Calculated properties

CaPbHfZrO6 (Cm) / PBEsol (remark: doubtful: the cell and its end members may not have kept one structure) / energy of mixing from CaPbHf2O6 and CaPbZr2O6 in the Imm2 structure 0.035 meV/atom